Q: What does vdW-DF give for AuLaSe2 (#58)?
A: The directionally averaged hole effective mass (harmonic mean) is 0.736 m0.

Q: What does PBEsol give for ZnAgSeH (#166)?
A: The directionally averaged hole effective mass (harmonic mean) is 0.370 m0.

Q: What does mBEEF give for C5FeO5 (#15) (remark: doubtful)?
A: The directionally averaged hole effective mass (harmonic mean) is 7.332 m0.

Q: What does HSE06 give for NpNa5O6 (#12) ((100)-plane biaxial strain: +1.5%) (remark: doubtful)?
A: The directionally averaged hole effective mass (harmonic mean) is 3.281 m0.

Task: estimate the AM05 result for Sc2S2Te (#71).
Answer: directionally averaged hole effective mass (harmonic mean) 0.252 m0

Task: estimate the r2SCAN+D3(BJ) result for HT-CuCN (R3m) (on the lattice of AgCN).
Answer: directionally averaged hole effective mass (harmonic mean) 2.791 m0, Hill-averaged shear modulus GH 9.12 GPa, aggregate Young's modulus Y (VRH) 18.41 GPa, stiffness matrix element C11 2.68 GPa and stiffness matrix element C12 -1.50 GPa

Task: estimate the HSE06 result for BaP3 (P21/c) (remark: doubtful).
Answer: directionally averaged hole effective mass (harmonic mean) 0.794 m0

Q: What does HSE06 give for HgCoC4N4Se4 (I-4) (+1.6% biaxial strain in the (001) plane, other dimensions held)?
A: The directionally averaged hole effective mass (harmonic mean) is 2.746 m0, the maximum spin magnetic moment on a single atom is 2.607 Bohr magnetons, the total energy per atom referenced to zero strain is 0.778 meV per atom and the average of the two in-plane principal stresses (tension taken as positive) is 0.308 GPa.

Task: estimate the r2SCAN result for orthorhombic tridymite (SiO2) (#20) (sheared by +1.8% between the [001] and [100] axes) (remark: doubtful).
Answer: directionally averaged hole effective mass (harmonic mean) 2.728 m0

Q: What does PBEsol give for In2S3 (R-3c) (+1.5% uniaxial strain along [0001], other dimensions held)?
A: The directionally averaged hole effective mass (harmonic mean) is 0.663 m0, the total energy per atom referenced to zero strain is 1.602 meV per atom and the uniaxial normal stress (compression negative) is 1.639 GPa.

Q: What does optPBE-vdW give for Al2In3P5 (#160) ((11-20)-plane biaxial strain: -2%)?
A: The directionally averaged hole effective mass (harmonic mean) is 0.260 m0.

Q: What does r2SCAN give for Cd5OTe4 (#119)?
A: The directionally averaged hole effective mass (harmonic mean) is 0.767 m0.

Q: What does PBEsol give for Sn2LaKO6 (#121) ((001)-plane biaxial strain: +1%) (remark: doubtful)?
A: The directionally averaged hole effective mass (harmonic mean) is 1.367 m0.

Q: What does rev-vdW-DF2 give for SeO2Cl2 (Fdd2) (remark: doubtful)?
A: The directionally averaged hole effective mass (harmonic mean) is 3.226 m0.

Task: estimate the PBEsol result for Al2In3B3P8 (#16) ((010)-plane biaxial strain: +2%).
Answer: directionally averaged hole effective mass (harmonic mean) 0.251 m0, total energy per atom referenced to zero strain 6.556 meV per atom and average of the two in-plane principal stresses (tension taken as positive) 2.854 GPa

Q: What does PBEsol give for Cd2Pb2SSe3 (#8) (at 1.5 GPa)?
A: The directionally averaged hole effective mass (harmonic mean) is 0.416 m0.

Q: What does r2SCAN give for Li4CaP2 (#166)?
A: The directionally averaged hole effective mass (harmonic mean) is 0.448 m0.

Q: What does r2SCAN+SOC give for SnBaS3 (#63)?
A: The directionally averaged hole effective mass (harmonic mean) is 0.571 m0.

Task: estimate the SG4 result for SnCaTeO6 (#149) (+3% strain applied along the [1-100] axis).
Answer: directionally averaged hole effective mass (harmonic mean) 3.500 m0, total energy per atom referenced to zero strain 6.106 meV per atom and uniaxial normal stress (compression negative) 4.980 GPa

Task: estimate the r2SCAN+D3(BJ) result for C6H6N2O4S (#9) (at 3 GPa) (remark: doubtful).
Answer: directionally averaged hole effective mass (harmonic mean) 2.277 m0

Task: estimate the vdW-DF2 result for ZnCaO2 (#59) (remark: doubtful).
Answer: directionally averaged hole effective mass (harmonic mean) 0.890 m0

Task: estimate the r2SCAN result for CaBSbO5 (#152) (remark: doubtful).
Answer: directionally averaged hole effective mass (harmonic mean) 1.738 m0

Q: What does mBJ give for ZrPbF6 (#67) (remark: doubtful)?
A: The directionally averaged hole effective mass (harmonic mean) is 1.054 m0.

Q: What does PBEsol give for TaInP2O8 (#12) (remark: doubtful)?
A: The directionally averaged hole effective mass (harmonic mean) is 2.365 m0.